First-principles data

- monoclinic Ag2TeSeS2 in Cc, No. 9: r2SCAN+rVV10 shortest Te–S distance 2.41 angstrom, shortest Te–Se distance 2.51 angstrom, shortest Ag–S distance 2.53 angstrom
- monoclinic C11H13NO in P21, No. 4: r2SCAN+rVV10 band-gap shift per unit pressure -113 meV/GPa, computed band-gap deformation potential dE_g/d ln V 1.13 eV, bulk modulus 10.0 GPa
- Li2MnS2 in Ibam: DFT-r2SCAN computed band gap 2.48 eV
- tetragonal Rb2MgCrF6 in I4/mmm, No. 139: r2SCAN+U average volume per atom 14.2 Å³ per atom